Computed values

crystal  space group  case  functional  result  lab value
Mg8O7(OH)2  P-1  -  r²SCAN+rVV10  energy of formation -2.69 eV/atom  -
Eu₂NbMoN₄  Pmma  -  DFT-PBE  shear modulus 122 GPa; Young's modulus 305 GPa  -
CsOsCl₆  F4̄3m  -  r²SCAN+rVV10  volume 31.6 Å³/atom  -
BaCuSeF  P4/nmm  -  r²SCAN+rVV10  net moment 0.00 μB/atom  -
PtBrCl  Pmn2₁  -  hybrid DFT (HSE06)  theoretical band gap 2.21 eV  -
Rb₂ReI₂Cl₄  I4/m  -  r²SCAN with spin-orbit coupling, self-consistent  self-consistent anisotropy constant K in r2SCAN -1.07 MJ/m³; self-consistent anisotropy energy per magnetic atom in r2SCAN -1.909 meV  -
LiP  P2₁/c  -  DFT-PBE  density 2.01 g/cm³; energy above competing phases -13 meV/atom; cohesive energy 3.09 eV/atom  density = 2.022 g/cm³ (LiAs type, single crystal, X-ray density, X-ray diffraction)
La₃Co₁₁Si₄  P6̄2m  -  DFT-PBE  density 7.48 g/cm³; energy above competing phases 74 meV/atom; cohesive energy 5.15 eV/atom; states at Fermi level 1.03 per eV per atom  -
YCuOSe  R3̄m  -  r²SCAN+rVV10  volume 16.5 Å³/atom  -
P₂I₃Cl₁₁  Cm  -  r²SCAN+D4  net moment 0.00 μB/atom  -
PbSnBr4  Pmc21  -  hybrid DFT (HSE06)  theoretical band gap 3.47 eV  -
CuAuO2  Imma  -  DFT (r2SCAN)  volume 13.7 Å³/atom  -
Sr₇Mn₂O₁₁  I4/mmm  -  r²SCAN+U  energy of formation -2.80 eV/atom  -
RbTaCl6  C2/c  -  HSEsol  energy of formation -1.70 eV/atom  RbTaCl6 (phase not stated): formation enthalpy = -1363.9 kJ/mol (single crystal, 298 K)
Na₄CuNi₃O₈  C2/m  -  r²SCAN+U  energy of formation -1.31 eV/atom  -
KFePdF₆  Pmmm  -  r²SCAN linear response  magnon bandwidth by linear response 434 meV; Curie-Weiss temperature by linear response -564 K; magnon speed by linear response 39.7 km/s  -
sulvanite-type Cu₃TaSe₄  -  -  DFT (r2SCAN)  energy of formation -0.60 eV/atom  -
CsPaSe₃  Pm3̄m  element: Cs  r²SCAN+rVV10, harmonic  lowest optical phonon at Γ (negative if imaginary) by r2SCAN 58 cm⁻¹; highest phonon at Γ without the LO shift by r2SCAN 185 cm⁻¹; lowest phonon among the waves that double the cell (negative if imaginary) by r2SCAN 29 cm⁻¹; most imaginary phonon (negative, or 0 if there is none) by r2SCAN 0 cm⁻¹; top of the phonon spectrum by r2SCAN 264 cm⁻¹; mean phonon frequency by r2SCAN 100 cm⁻¹  -
CsFeGeO₄  P6₃  -  DFT (r2SCAN)  volume 18.1 Å³/atom  -
Rb2In3Sb3Te  Cm  -  hybrid DFT (HSE06)  theoretical least direct gap 1.16 eV  -
Rb₅Mn₆Sb₄As₂  I4/mmm  -  DFT-PBE  largest atomic moment 3.61 μB; magnetisation 0.00 T; size of the spin polarisation at Fermi level 0.0 %; lead of parallel spins over the best other order -291 meV per magnetic atom  -
Sc₂Mn₃Rh  P6₃/mmc  -  DFT (r2SCAN)  gain of a non-collinear order over the lowest collinear one 0.0 meV per magnetic atom; gain of a non-collinear order with the crystal held 0.0 meV per magnetic atom; gain of a non-coplanar order over the lowest flat or collinear one 0.0 meV per magnetic atom; gain of the lowest order found, collinear or not, over the try's own 0.0 meV per magnetic atom; net moment per magnetic atom with spins free to turn 0.82 μB; magnetisation with spins free to turn 0.29 T  -
kesterite Ag₂MnSnSe₄  -  -  DFT (r2SCAN)  density 5.41 g/cm³; energy above competing phases -10 meV/atom; cohesive energy 3.26 eV/atom  -
RbSb2Se4  P-1  -  r²SCAN+rVV10  net moment 0.00 μB/atom  -